According to HSE06 hybrid DFT, SnPbSSe in P2/m (-0.5% strain applied along the [100] axis) has an energy relative to the unstrained cell of 0.228 meV/atom and a uniaxial stress, positive in tension of -0.562 GPa.

At the rVV10 level, PtHf2Se3STe2 in Cm (+3% (001) biaxial strain, out-of-plane dimension fixed) shows an energy relative to the unstrained cell of 16.66 meV/atom and a mean in-plane stress, positive in tension of 3.231 GPa.

At the AM05 level, cubic Si3N4 ((111)-plane biaxial strain: +3%) shows an energy relative to the unstrained cell of 35.02 meV/atom and a mean in-plane stress, positive in tension of 21.57 GPa.

According to rSCAN, CeFeGe3 in I4mm (+1% uniaxial strain along [001]) has an energy relative to the unstrained cell of 0.580 meV/atom and a uniaxial stress, positive in tension of 1.489 GPa.

At the TM level, Sr4SbTe2Cl in I4/mmm (+2.4% (100) biaxial strain, out-of-plane dimension fixed) shows an energy relative to the unstrained cell of 9.741 meV/atom and a mean in-plane stress, positive in tension of 1.779 GPa.

At the DFT (PBEsol) level, CaC2N2Se2 in C2/c (+1.2% strain applied along the [010] axis) shows an energy relative to the unstrained cell of 0.262 meV/atom and a uniaxial stress, positive in tension of 0.386 GPa.

According to MACE-MPA-0 (machine-learned potential), AuCl in I41/amd (+3% (001) biaxial strain, out-of-plane dimension fixed) has an energy relative to the unstrained cell of 3.450 meV/atom and a mean in-plane stress, positive in tension of 0.620 GPa.

According to GFN1-xTB (tight binding), PtS in P42/mmc (+1% uniaxial strain along [100]) has an energy relative to the unstrained cell of 0.348 meV/atom and a uniaxial stress, positive in tension of 0.617 GPa.

According to DFT (PBEsol), CsRb2MgBr5 in Immm (-0.75% biaxial strain in the (100) plane) has an energy relative to the unstrained cell of 0.488 meV/atom and a mean in-plane stress, positive in tension of -0.295 GPa.

At the DFT (PBEsol) level, Mg6GeO8 in Fm-3m ((001)-plane biaxial strain: -4.5%) shows an energy relative to the unstrained cell of 43.95 meV/atom and a mean in-plane stress, positive in tension of -17.14 GPa.

At the r2SCAN meta-GGA level, tetragonal SrC2 in I4/mmm ((001)-plane biaxial strain: -3%) shows an energy relative to the unstrained cell of 14.48 meV/atom and a mean in-plane stress, positive in tension of -4.287 GPa.

According to r2SCAN meta-GGA, HfTlS2Cl in P21/m (-1.5% strain applied along the [010] axis) has an energy relative to the unstrained cell of 1.686 meV/atom and a uniaxial stress, positive in tension of -1.360 GPa.

According to r2SCAN meta-GGA, zinc-blende CdSe in F-43m (-3% uniaxial strain along [111]) has an energy relative to the unstrained cell of 4.954 meV/atom and a uniaxial stress, positive in tension of -1.691 GPa.

At the r2SCAN meta-GGA level, RhLiNa2Cl6 in R3 (+0.8% strain applied along the [0001] axis) shows an energy relative to the unstrained cell of 0.095 meV/atom and a uniaxial stress, positive in tension of 0.162 GPa.

At the MACE-MPA-0 (machine-learned potential) level, NiIr2 in P-3m1 (+1% strain applied along the [11-20] axis) shows an energy relative to the unstrained cell of 1.864 meV/atom and a uniaxial stress, positive in tension of 4.355 GPa.

According to MACE-MPA-0 (machine-learned potential), TiP-type ZrAs (strained +3.6% in shear between [11-20] and [0001]) has an energy relative to the unstrained cell of 9.634 meV/atom and a shear stress of 4.179 GPa.

At the r2SCAN meta-GGA level, Al2In4PSb5 in P3m1 ((0001)-plane biaxial strain: -1.5%) shows an energy relative to the unstrained cell of 4.774 meV/atom and a mean in-plane stress, positive in tension of -1.657 GPa.

At the r2SCAN+D3(BJ) level, HfCu2MgTe4 in I-42m ((001)-plane biaxial strain: -3%) shows an energy relative to the unstrained cell of 8.819 meV/atom and a mean in-plane stress, positive in tension of -1.632 GPa.

At the PET-MAD-S 1.6+D3(BJ) (machine-learned potential) level, hexagonal La2O3 (+0.75% strain applied along the [1-100] axis) shows an energy relative to the unstrained cell of 0.216 meV/atom and a uniaxial stress, positive in tension of 0.545 GPa.

At the N12 level, rock-salt SnTe in Fm-3m (-1% biaxial strain in the (111) plane) shows an energy relative to the unstrained cell of 1.404 meV/atom and a mean in-plane stress, positive in tension of -0.666 GPa.

At the PBEsol+D3(BJ) level, InAlO3 in R3m (+0.5% uniaxial strain along [11-20]) shows an energy relative to the unstrained cell of 0.166 meV/atom and a uniaxial stress, positive in tension of 0.961 GPa.

At the TM level, ordered In0.8Ga0.2P0.4Sb0.6 in R3m ((0001)-plane biaxial strain: +2%) shows an energy relative to the unstrained cell of 7.277 meV/atom and a mean in-plane stress, positive in tension of 2.032 GPa.

At the r2SCAN meta-GGA level, Al2CaO4 in P21/m ((001)-plane biaxial strain: +1.6%) shows an energy relative to the unstrained cell of 6.639 meV/atom and a mean in-plane stress, positive in tension of 6.284 GPa.

At the DFT (PBEsol) level, ZrSi2C3 in Imm2 ((100)-plane biaxial strain: -1.2%) shows an energy relative to the unstrained cell of 5.052 meV/atom and a mean in-plane stress, positive in tension of -5.584 GPa.

At the PET-MAD-S 1.6 (machine-learned potential) level, WBi2O6 in Aea2 (-2.25% uniaxial deformation along [010], cell otherwise fixed) shows an energy relative to the unstrained cell of 2.488 meV/atom and a uniaxial stress, positive in tension of -2.553 GPa.

According to optB88-vdW, HfAg5 in P4/mmm (+1% biaxial strain in the (001) plane) (remark: doubtful) has an energy relative to the unstrained cell of 1.187 meV/atom.

At the r2SCAN meta-GGA level, ordered Ga0.8Al0.2As0.6Sb0.4 in R3m ((10-10)-plane biaxial strain: -1.2%) shows an energy relative to the unstrained cell of 3.142 meV/atom and a mean in-plane stress, positive in tension of -1.702 GPa.

According to r2SCAN meta-GGA, In2SrO4 in Pnma ((001)-plane biaxial strain: -1.6%) has an energy relative to the unstrained cell of 5.655 meV/atom and a mean in-plane stress, positive in tension of -4.371 GPa.

According to AM05, chalcopyrite AlAgTe2 ((110)-plane biaxial strain: +0.8%) has an energy relative to the unstrained cell of 0.942 meV/atom and a mean in-plane stress, positive in tension of 0.631 GPa.

According to DFT (PBEsol), SrRaSTe in R3m (+2% strain applied along the [0001] axis) has an energy relative to the unstrained cell of 1.875 meV/atom and a uniaxial stress, positive in tension of 0.882 GPa.

At the r2SCAN meta-GGA level, Bi2Ba2O2S3 in C2/m ((100)-plane biaxial strain: -1.5%) shows an energy relative to the unstrained cell of 2.683 meV/atom and a mean in-plane stress, positive in tension of -1.175 GPa.

At the r2SCAN-L level, MgGeP2O8 in C2/m (-2% strain applied along the [001] axis) shows an energy relative to the unstrained cell of 2.033 meV/atom and a uniaxial stress, positive in tension of -2.557 GPa.